Q: What does DFT-PBEsol give for the V-Ni compound VNi (R-3m, rhombohedral)?
A: The energy of formation is 0.0 eV per atom.

Task: estimate the DFT (LDA) result for the Pt-Ni compound PtNi3 (I4/mmm, tetragonal) (antiferromagnetic order between adjacent (100) planes) (remark: doubtful: it includes the strain energy of another functional's geometry).
Answer: energy relative to the ferromagnetic start 26.63 meV per Ni atom

Task: estimate the TPSS result for LiS (P63/mmc) (+4.5% biaxial strain in the (0001) plane, other dimensions held).
Answer: calculated band gap 1.6 eV

Task: estimate the mBEEF result for ordered Zn0.6Hg0.4S0.8Te0.2 (Imm2, orthorhombic) (under biaxial strain of -1.6% in the (001) plane) (remark: doubtful: the gap is so narrow that the bands may be crossed or inverted).
Answer: calculated smallest direct gap 0.333 eV